RhSi [P213], off-center N on Si's site
functional: r2SCAN + defect scattering theory
remark: not checked against measurements; only the initial slope, as a whole at.% may add far less
dilute-limit defect resistivity per at.%: 323 μΩ cm per at.%

iridium (Ir) [Fm-3m], substitutional tantalum
functional: LAK + defect scattering theory
remark: spin-orbit coupling would change it
dilute-limit defect resistivity per at.%: 2.84 μΩ cm per at.%